DFT results

Task: estimate the DFT-r2SCAN result for the (101) surface of CoPd7 in I4/mmm (ending in Pd over Pd and Co).
Answer: work function 4.8 eV

Q: What does r2SCAN+rVV10 give for the (011) face of InSbS4 in P2/m (top layer a half-occupied layer of Sb, then 2 S)?
A: The work function is 5.3 eV.

Task: estimate the DFT-r2SCAN result for the (001) face of ZrFeSi in Pnma (top layer Zr, then Si).
Answer: work function 3.8 eV

Q: What does DFT-r2SCAN give for the (103) surface of SrTiPt2Al in I-4m2 (ending in Ti over Pt)?
A: The work function is 3.3 eV.

Task: estimate the r2SCAN+rVV10 result for the (010) face of Ag2HgSnTe2S2 in Fmm2 (top layer Ag2Te2, then HgSnS2).
Answer: work function 5.2 eV

Q: What does DFT-r2SCAN give for the (011) surface of Na4AuTl in Fmmm (ending in Na over Na and Na)?
A: The work function is 2.4 eV.

Task: estimate the r2SCAN+rVV10 result for the (001) face of ordered In0.5Al0.5Bi in I-42d (top layer InAl, then 2 Bi).
Answer: work function 4.3 eV

Task: estimate the DFT-r2SCAN result for the (101) face of SmPd2Ge2 in I4/mmm (top layer a half-occupied layer of Sm, then Pd).
Answer: work function 3.5 eV